Crystal; Space group; Case; Method; Remark; Energy ħω_pl of the lowest plasma resonance (highest-conductivity or mean polarisation) [eV]
half-Heusler MgAuSn; F-43m; -; r2SCAN, for the best-conducting or the mean polarisation; -; 2.14
MgZr₂N₃; Cmmm; -; r2SCAN, for the best-conducting or the mean polarisation; -; 2.11
LiMg3Pd2AgSn3; P3m1; -; r2SCAN+rVV10, for the best-conducting or the mean polarisation; -; 2.25
Sc17Ti18N36; I-4m2; wavelength: 633, thickness: 10; r2SCAN, for the best-conducting or the mean polarisation; -; 1.80
NiAlSi; P4/nmm; -; r2SCAN, for the best-conducting or the mean polarisation; -; 1.97
MgTiTaN₃; C2/m; -; r2SCAN, for the best-conducting or the mean polarisation; above a zero of ε1 at 2.48 eV that is too damped to count; 15.63
Ti₃Cu₂O; P4₁32; -; r2SCAN, for the best-conducting or the mean polarisation; above a zero of ε1 at 1.83 eV that is too damped to count; 13.89
KPo₄Te₃; Pm-3m; -; r2SCAN, for the best-conducting or the mean polarisation; -; 4.73
Sr₆NiIn₂; P-62m; -; r2SCAN, for the best-conducting or the mean polarisation; above a zero of ε1 at 4.27 eV that is too damped to count; 9.62
Li₈Cu₁₆GaSi₇; Fm-3m; -; r2SCAN, for the best-conducting or the mean polarisation; -; 2.19
K₃C₄S; P3m1; -; r2SCAN+rVV10, for the best-conducting or the mean polarisation; -; 1.78
LaNb₃O₈; Pmma; wavelength: 633, thickness: 10; r2SCAN, for the best-conducting or the mean polarisation; -; 1.87
Sc₆N₅; C2/m; -; r2SCAN, for the best-conducting or the mean polarisation; above a zero of ε1 at 1.30 eV that is too damped to count; 13.27
NiCu₁₁Al₈; R-3m; -; r2SCAN, for the best-conducting or the mean polarisation; above a zero of ε1 at 1.52 eV that is too damped to count; 16.51
CdZnGa₂; P4₂/mnm; -; r2SCAN, for the best-conducting or the mean polarisation; -; 11.47
Ba₃GaBi₃PF₂; Pma2; -; r2SCAN, for the best-conducting or the mean polarisation; -; 2.17
Li5Ti8O16; P-42m; wavelength: 555, thickness: 200; r2SCAN, for the best-conducting or the mean polarisation; -; 1.95
PdBe₂; P6₃/mmc; -; r2SCAN, for the best-conducting or the mean polarisation; above a zero of ε1 at 4.37 eV that is too damped to count; 20.64
CsCl-type CaHg; Pm-3m; -; r2SCAN+rVV10, for the best-conducting or the mean polarisation; above a zero of ε1 at 4.08 eV that is too damped to count; 6.95
K₆AlO₃; P-1; wavelength: 633, thickness: 10; r2SCAN, for the best-conducting or the mean polarisation; -; 2.38
Ba₂Ti₂Fe₂As₄O; I4/mmm; -; r2SCAN, for the best-conducting or the mean polarisation; above a zero of ε1 at 0.69 eV that is too damped to count; 13.01
LiTiO2; I41/amd; -; r2SCAN, for the best-conducting or the mean polarisation; above a zero of ε1 at 0.37 eV that is too damped to count; 2.40
Y₁₄Cu₂P₆S₇; R-3m; -; r2SCAN, for the best-conducting or the mean polarisation; -; 1.96
Ti₁₀O₁₃N₃; Cm; -; r2SCAN, for the best-conducting or the mean polarisation; -; 1.97